Formula & Symmetry & System & expt. & Method & Remark & Result \\
\hline
TlHCl2 & P21/m & sheet, 1 layer & - & rVV10 & - & formation energy -0.8 eV per atom \\
TiV4Mo & Cmmm & - & - & LDA & doubtful: it includes the strain energy of another functional's geometry & energy of mixing from V5Mo and Ti5Mo in the Cmmm structure 16.19 meV/atom \\
La6GeTe5 & C2/m & - & - & PBEsol & without LO-TO splitting & highest zone-center phonon 164 cm⁻¹ \\
Ta2Mn7FeCd2 & Pm & - & - & PBEsol & - & magnetic moment 0.5 μB per atom \\
MnPd3Au2Ni6 & Pmm2 & - & - & MACE-MPA-0 (machine-learned potential) & - & volume 14 Å³ per atom \\
ordered Sn0.5Ge0.5SSe & P2_1/m & nanosheet, 2-layer-thick film & - & HISS & - & computed band gap 1.4 eV \\
FrK2F3 & P-3m1 & - & - & AK13 & - & mean electronic relative permittivity 1.978; long-wavelength refractive index (mean over directions) 1.407 \\
La2AuAl7 & C222 & point defect Tl_Al (site 5 of 5), substitution level 1/21 & - & HSE06 & - & density of states within about 0.4 eV of the Fermi level 0.281 states/eV per atom \\
GaF3 & Cmcm & neutral point defect V_F (site 2 of 4), supercell size: 24 atoms & - & HSE06 & - & mean outward shift of the defect site's first shell of neighbours -0.034 Å; largest shift of a host atom 0.055 Å \\
SrMgAu2Zn2 & P-3m1 & (11-20) surface, 9.0 Å film & - & rMS-RPBEl & - & density of states within about 0.2 eV of the Fermi level 0.452 states/eV per atom \\
Ca20InHg11 & Cmm2 & - & - & LDA & - & density of states within about 0.4 eV of the Fermi level 0.942 states/eV per atom \\
(11-20)-oriented MgAuP surface & P3m1 & film thickness 10.3 Å & - & HSE06 & doubtful: this k-mesh is coarse for a metal & ionization energy 5.1 eV \\
BaInAs & Pnma & point defect P_As, dopant: P, 25% & - & vdW-DF2 & - & density of states within about 0.4 eV of the Fermi level 0.210 states/eV per atom \\
HfTi4NbN6 & Pm & point defect Zr_Ti (site 4 of 4), substitution level 1/8 & - & r²SCAN & - & density of states within about 0.4 eV of the Fermi level 0.385 states/eV per atom \\
Mg2Rh2Si & P4/mbm & - & - & r²SCAN & - & lattice constant a 6.085 Å; lattice constant c 4.302 Å; density 5.889 g/cm³; mean distance to the nearest neighbour 2.452 Å; shortest distance between two atoms 2.310 Å \\
(1 0 0)-oriented ordered AgIn0.5Ga0.5Te2 surface & I-42m & film thickness 12.5 Å & - & HSE06 & - & ionization energy 5.1 eV \\
Zr2Ni7 & C2/m & (001) surface, 11.9 Å film & - & PBEsol & - & density of states within about 0.2 eV of the Fermi level 1.115 states/eV per atom \\
Rb2AuCl & R-3m & (10-10) surface, 6.8 Å film & - & PBEsol & - & ionization energy 4.3 eV \\
(11-20)-oriented NbCuSe2 surface & P6_3mc & film thickness 8.8 Å & - & PBEsol & - & surface energy 1.1 J/m² \\
UB2C & R-3m & point defect P_C, substitution level 1/6 & - & PBEsol & - & substitution energy 1.6 eV \\
U3Au3Sn4 & I-43d & neutral Sn vacancy, 40-atom cell, from the pure elements & - & MACE-MPA-0 (machine-learned potential) & not the ground state & formation energy 1.7 eV \\
ZrTa2Nb3 & P4/mmm & - & - & r²SCAN & - & formation energy 0.1 eV per atom \\
tetragonal Zn2TiO4 & - & - & formation enthalpy -1649.8 kJ/mol (tetragonal, 298 K) & r2SCAN+D3(BJ)-ATM & - & formation energy -2.4 eV per atom \\
LiInSe2 & I41/amd & Sb substituting for Se, 1 in 16 & - & WC & doubtful: it includes the strain energy of another functional's geometry & substitution energy 2.1 eV \\